First-principles data

Formula, Symmetry, Theory, Remark, Enthalpy of mixing ΔH_mix from the R-3m end members MgSe2 and MgS2 [meV atom⁻¹]
MgSeS, Cm, r2SCAN+D4, doubtful: it includes the strain energy of another functional's geometry, 20.81